Calculations on a (100)-oriented Ni2 Sb1 Sn1 surface in Pbcm, #57 (7.9 Å thick film) with GGA-PBEsol yield a density of states within about 0.2 eV of the Fermi level of 0.683 states/eV per atom.
Calculations on a (110) film of ZrRhCuIn (about 9 Å thick, with Ag for the outermost Cu) with r²SCAN yield a density of states within about 0.2 eV of the Fermi level of 0.682 states/eV per atom.
Calculations on Al1 Cu5 Ni2 Pt2 in C2, #5 with GGA-PBEsol yield a density of states within about 0.2 eV of the Fermi level of 0.546 states/eV per atom, a shear modulus (Hill average) of 64.45 GPa, a Young's modulus (Hill average) of 174.4 GPa, a Poisson's ratio (Hill average) of 0.353, a longitudinal speed of sound in a polycrystal of 4.945 km/s and a transverse speed of sound in a polycrystal of 2.357 km/s.
Calculations on a (10-10)-oriented Bi1 Ca1 surface in P6$_3$/mmc, #194 (12.6 Å thick film) with r²SCAN (remark: doubtful) yield a density of states within about 0.2 eV of the Fermi level of 0.281 states/eV per atom.
With GGA-PBEsol, we obtain for a (10-10)-oriented Al2 In3 Ti3 surface in P-62m, #189 (19.2 Å thick film) a density of states within about 0.2 eV of the Fermi level of 0.723 states/eV per atom.
With SCAN+rVV10, we obtain for a (001)-oriented Ca1 Rh1 Sn2 surface in Cmcm, #63 (11.2 Å thick film) a density of states within about 0.2 eV of the Fermi level of 0.464 states/eV per atom.
Calculations on a thin film exposing the (110) face of Au3 Sb1 Sn2 (~13 Å thick, indexed on the ordered crystal's axes, outermost Sn replaced by Si) with HSE (remark: doubtful) yield a density of states within about 0.2 eV of the Fermi level of 0.337 states/eV per atom.
With r2SCAN+D3(BJ)-ATM, we obtain for Al1 Au1 Hf1 in P-62m, #189 a density of states within about 0.2 eV of the Fermi level of 0.319 states/eV per atom.
With GGA-PBEsol, we obtain for a (010)-oriented Ga1 Ge1 Mg2 surface in P2$_1$/m, #11 (7.9 Å thick film) a density of states within about 0.2 eV of the Fermi level of 0.424 states/eV per atom.
Calculations on a (110) film of TaNbVW (about 11 Å thick, with Hf for the outermost Nb) with HSE yield a density of states within about 0.2 eV of the Fermi level of 0.996 states/eV per atom.
With r²SCAN, we obtain for the (100) surface of NbSiC2 in Pmn21 (4.8 Å film) a density of states within about 0.2 eV of the Fermi level of 0.210 states/eV per atom.
Calculations on a (001)-oriented Al2 Ir1 Sc1 surface in Cmcm, #63 (7.0 Å thick film) with GGA-PBEsol yield a density of states within about 0.2 eV of the Fermi level of 0.469 states/eV per atom.
With r²SCAN, we obtain for the (101) surface of PtTe in P42/mmc (3.4 Å film) (remark: doubtful) a density of states within about 0.2 eV of the Fermi level of 0.694 states/eV per atom.
With HSE, we obtain for a (10-10)-oriented MAX-phase Mo$_2$GaC surface (5.3 Å thick film) a density of states within about 0.2 eV of the Fermi level of 0.745 states/eV per atom.
With vdW-DF-cx, we obtain for the (10-10) surface of TiRhP in P-62m (21.5 Å film) a density of states within about 0.2 eV of the Fermi level of 0.738 states/eV per atom.
Calculations on a (10-10)-oriented columbium surface in P6$_3$/mmc, #194 (9.4 Å thick film) with vdW-DF3-opt1 yield a density of states within about 0.2 eV of the Fermi level of 1.256 states/eV per atom.
With MS-B86bl, we obtain for the (10-10) surface of Hf2Fe3Sn in P63/mmc (13.1 Å film) a density of states within about 0.2 eV of the Fermi level of 0.587 states/eV per atom, a spin polarisation near the Fermi level of -17.64 % and a largest spin moment on one atom of 2.586 μB.
Calculations on a (100)-oriented Mo1 Si1 Ta1 surface in Pnma, #62 (6.8 Å thick film) with GGA-PBEsol yield a density of states within about 0.2 eV of the Fermi level of 0.688 states/eV per atom.
Calculations on a (10-10)-oriented Ir1 Pd1 Rh1 surface in P-3m1, #164 (4.7 Å thick film) with GGA-PBEsol yield a density of states within about 0.2 eV of the Fermi level of 1.527 states/eV per atom.
Calculations on the (11-20) surface of La2Ni2GeSi in P-6m2 (6.1 Å film) with HISS yield a density of states within about 0.2 eV of the Fermi level of 0.677 states/eV per atom.
Calculations on a (101)-oriented Cu1 Nb2 surface in I4/mcm, #140 (3.8 Å thick film) with GGA-PBEsol yield a density of states within about 0.2 eV of the Fermi level of 1.040 states/eV per atom.
With r²SCAN, we obtain for a (100)-oriented Ca1 Ga2 Pt1 Rh1 surface in P4/nmm, #129 (4.2 Å thick film) (remark: doubtful) a density of states within about 0.2 eV of the Fermi level of 0.573 states/eV per atom.
With r²SCAN, we obtain for a (010)-oriented Ge2 Hf2 Ni1 surface in C2/m, #12 (7.8 Å thick film) a density of states within about 0.2 eV of the Fermi level of 0.722 states/eV per atom.
Calculations on a thin film exposing the (100) face of Co3 Si1 (with a thickness of about 8 Å) with r²SCAN yield a density of states within about 0.2 eV of the Fermi level of 0.580 states/eV per atom, a spin polarisation near the Fermi level of -46.35 % and a largest spin moment on one atom of 1.796 μB.
With BEEF-vdW, we obtain for a (110) film of Sc3Pd2Zn (about 9 Å thick, with Au for the outermost Pd) a density of states within about 0.2 eV of the Fermi level of 0.941 states/eV per atom.
Calculations on tantalum dihydride in Fm-3m, #225 with LDA yield a density of states within about 0.2 eV of the Fermi level of 0.346 states/eV per atom and a mean Fermi velocity of 5.635 10⁵ m/s.
With HISS, we obtain for a (110)-oriented In1 Pd3 Sn2 surface in Cmcm, #63 (12.2 Å thick film) a density of states within about 0.2 eV of the Fermi level of 0.383 states/eV per atom.
Calculations on a (010)-oriented Ag5 Bi1 Pd6 surface in Cmmm, #65 (12.5 Å thick film) with r²SCAN yield a density of states within about 0.2 eV of the Fermi level of 0.260 states/eV per atom.
Calculations on Bi1 Co1 Zr3 in P2$_1$/m, #11 with optB86b-vdW yield a density of states within about 0.2 eV of the Fermi level of 0.860 states/eV per atom.
With SG4, we obtain for a (110)-oriented Ba2 Ir3 O8 surface in C2/m, #12 (16.7 Å thick film) a density of states within about 0.2 eV of the Fermi level of 0.546 states/eV per atom.
With LDA, we obtain for a (001)-oriented Ba2 Bi4 Mg2 Sc1 surface in C2/m, #12 (7.2 Å thick film) (remark: doubtful) a density of states within about 0.2 eV of the Fermi level of 0.504 states/eV per atom.
With HSE, we obtain for a (11-20)-oriented In1 Ni2 Pd1 Sb1 surface in P3m1, #156 (8.4 Å thick film) a density of states within about 0.2 eV of the Fermi level of 0.364 states/eV per atom.